compound; case; theory; remark; passivation reaction energy (negative if exothermic) exchanging atoms with N2 molecules and graphite (Fermi level at mid-gap of 4H-SiC) [eV]
N≡Si3 in place of •C≡Si3 near the {0001} 4H-SiC–SiO2 interface; distance from interface 2 1.0 Å, within 4H-SiC, (000-1) C-face in contact with SiO2; DFT-r2SCAN; "one site in one model; not checked against measurements"; -3.26